Calculated properties

1. I adsorbed on clean Au(100), coverage 0.7 nm⁻², cell area 1.34 nm²: RPBE//r2SCAN+rVV10 (remark: r2SCAN+rVV10 missed its lab check on level shifts) vacuum level relative to the Fermi level 4.89 eV, Φ(modified) − Φ(unmodified) 0.04 eV
2. ordered Hf$_{0.5}$Zr$_{0.5}$O$_{2}$ (space group Pc), vacancy–W defect pair (v$_{Zr}$–W$_{Hf}$), polar orthorhombic phase, Hf and Zr in alternate (001) planes, charge -3, spin 1/2, about C1 symmetry, nucleus: Zr with 7 O at 2.03 to 2.26 Å, 3.75 Å from the atom with the most spin: HSE (remark: hardly checked against measurements for such a metal; the isotropic part is numerically unsure by about 3 MHz; the isotropic part lacks core polarization) ⁹¹Zr principal hyperfine coupling constant of smallest magnitude -5.60 MHz, ⁹¹Zr hyperfine interaction tensor eigenvalue of second-largest magnitude -5.76 MHz, ⁹¹Zr principal hyperfine coupling constant of largest magnitude -8.25 MHz
3. Ta2N (space group P-3m1), free-standing 1.15 nm diameter [2-1-10] nanowire, 24 atoms per repeat, as Ta16N8: r²SCAN bond deficit of the ideal cut normalised to the bulk bond count (r$_{cut}$ = 2.61 Å) 10 %, fraction of atoms with CN < CN_bulk in the ideal bulk-truncated structure 29 %
4. dmap release from adsorbed Al(dmap)(CH$_{3}$), Al(dmap)(CH$_{3}$)* → Al(CH$_{3}$)* + dmap*, on Al-terminated Ni$_{2}$Al$_{3}$(10-11), dmap: 1-dimethylamino-2-propoxide: r2SCAN+rVV10//rev-vdW-DF2 (remark: the same calculation in rev-vdW-DF2 missed its lab check; DFT didn't follow the whole path) energy barrier for the surface reaction from the adsorbed initial state 1.03 eV
5. elementary step HI* → H* + I* on the Si-terminated NiSi$_{2}$(111) surface bearing 6.9 pre-adsorbed I per nm², A = 1.15 nm²: harmonic transition-state theory on optB88-vdW//rev-vdW-DF2 (remark: the same calculation in rev-vdW-DF2 missed its lab check on clean surfaces' barriers) log10 k$_{b}$ (s⁻¹ per site, unit coverages) at 300 °C 2.2
6. amorphous In-Ga-O with In:Ga = 2:1, O atom (neighbours Ga at 1.83 Å (which has 3 O), Ga at 1.95 Å (5 O), In at 2.23 Å (6 O); 2.86 Å from the defect) at an O vacancy (charge +1; the missing O was bonded to 2 In and 1 Ga; nearest metals Ga at 1.8 Å, In at 2.1 Å, In at 2.3 Å, In at 3.2 Å and Ga at 3.3 Å): HSE06 on r2SCAN geometries (remark: a learned potential made the glass; the structure isn't a minimum in HSE06; it may ionize in a larger cell; this form is never the stable one in HSE06) N$_{s}$↑ − N$_{s}$↓ in the atom's PAW sphere 0.008 electrons, l = 1 projected spin population in the atom's PAW augmentation sphere 0.051 electrons
7. zinc-blende AlAs (space group F-43m), vacancy–C defect pair (v$_{As}$–C$_{As}$), charge 0, atom: C with 4 Al at 1.95 to 2.04 Å, part of the defect: r2SCAN ΔSCF (remark: such values missed their lab check; one k-point can split like atoms by about 0.3 eV) ΔE$_{B}$(C 1s) relative to C_As (q = -1) 0.46 eV, initial-state contribution to the C 1s core-level shift relative to substitutional C on the As site in charge state -1 0.46 eV, final-state contribution to the C 1s core-level shift relative to C on the As site in charge state -1 0.00 eV
8. rhombohedral Bi2Se3 (space group R-3m), interstitial P: HSE (remark: a lower state may be missing; a charge may not be stable; a further charge may be stable; this method missed its lab check) maximum stable charge state, q$_{max}$ 5 e, lowest stable charge state q -1 e